Calculated properties

| crystal | symmetry | method | result |
|---|---|---|---|
| CsCu2Si | P63/mmc | r2SCAN+rVV10 | E_hull (compound itself excluded from the hull) 55 meV/atom; electronic density of states at the Fermi level N(E_F) 0.43 per eV per atom |
| rhombohedral YAlO3 (yttrium monoaluminate) | #167 | r2SCAN | E_hull (compound itself excluded from the hull) 26 meV/atom |
| PdAu5Cd | Cm | r2SCAN | E_hull (compound itself excluded from the hull) 23 meV/atom |
| triclinic Cs8Sb2O9 | #2 | r2SCAN | E_hull (compound itself excluded from the hull) 13 meV/atom |
| orthorhombic SnNi4Ge3 | #31 | r2SCAN | E_hull (compound itself excluded from the hull) 23 meV/atom; electronic density of states at the Fermi level N(E_F) 0.29 per eV per atom |
| BiCuS2 | P3m1 | r2SCAN | E_hull (compound itself excluded from the hull) 26 meV/atom |
| tetragonal Zn2GeSe4 | #82 | r2SCAN+rVV10 | E_hull (compound itself excluded from the hull) 7 meV/atom |
| orthorhombic Cu3Sr2LiSe4 | #31 | r2SCAN+rVV10 | E_hull (compound itself excluded from the hull) 30 meV/atom |
| orthorhombic Dy2S3 (dysprosium sesquisulfide) | #62 | r2SCAN | E_hull (compound itself excluded from the hull) 14 meV/atom |
| rhombohedral FrSbO3 | #148 | HSE06+D3 | E_hull (compound itself excluded from the hull) -7 meV/atom |
| monoclinic Sr2MgB2O6 | #12 | r2SCAN | E_hull (compound itself excluded from the hull) -27 meV/atom |
| tetragonal KTeF5 (potassium pentafluorotellurate(IV)) | #129 | r2SCAN | E_hull (compound itself excluded from the hull) 6 meV/atom |